Calculated properties

Compound, Space group, Case, Theory, Result
SrPdAuAs2, -, "(100) film, ~9 Å thick, indexed on the ordered crystal's axes, outermost Au replaced by Ag", HISS+SOC, calculated Eg 0.0 eV
Sc2InN3, "Pmmn, orthorhombic", "(0 1 0) face, slab thickness = 9.1 Å", BEEF-vdW, calculated minimum direct band gap 1.450 eV